Simulation summary

cleavage of the Si-C bond of Si(OH)<sub>3</sub>-C<sub>6</sub>H<sub>5</sub> by water in aqueous solution, with Si(OH)<sub>3</sub>-C<sub>6</sub>H<sub>5</sub> as a cluster model of a low-k film as made or after a plasma, pure water, 3 explicit water molecules added, direct reaction, no adduct formed | LC-ωPBE-D3(BJ)/SMD//B3LYP-D4 (remark: this method missed its lab check) | effective activation Gibbs energy at 25 °C (maximum rise above the lowest preceding minimum, reactants included): 166.7 kJ mol⁻¹ | base-10 logarithm of the per-bond Eyring rate (s⁻¹) in neat water at 25 °C: -16.4